{"formula": "Ca6TeSe5", "sg": "C2/m, no. 12", "xc": "HSE", "theoretical E_g [eV]": 2.76}
{"formula": "LaPu4S5", "sg": "C2/m, no. 12", "xc": "r²SCAN", "theoretical E_g [eV]": 0.00}
{"formula": "Y4Ru3Rh", "sg": "Pmmm, no. 47", "xc": "r²SCAN", "theoretical E_g [eV]": 0.00}
{"formula": "SrRhCuAs2", "sg": "I-4m2, no. 119", "xc": "r²SCAN", "theoretical E_g [eV]": 0.00}
{"formula": "KCuMnSe3", "sg": "P21/m, no. 11", "xc": "HSE", "theoretical E_g [eV]": 0.00}
{"formula": "La2ZrPd3Ge4", "sg": "P-4m2", "xc": "HSE", "theoretical E_g [eV]": 0.00}
{"formula": "cesium cadmium phosphate (CsCdPO4)", "sg": "P21, no. 4", "xc": "HSE", "theoretical E_g [eV]": 4.71}
{"formula": "In4CrBr7", "sg": "C2/m, no. 12", "xc": "HSE", "theoretical E_g [eV]": 0.00}
{"formula": "Tl2Co3Cl8", "sg": "C2/m", "xc": "HSE", "theoretical E_g [eV]": 3.73}
{"formula": "SnSe", "sg": "I4mm", "xc": "HSE", "theoretical E_g [eV]": 0.28, "observed": "SnSe (orthorhombic distorted rocksalt): band gap = 0.9 eV"}
{"formula": "Bi3SbS6", "sg": "Cmc21, no. 36", "xc": "HSE", "theoretical E_g [eV]": 1.66}
{"formula": "LiPdPtGa", "sg": "I-4m2, no. 119", "xc": "r²SCAN", "theoretical E_g [eV]": 0.00}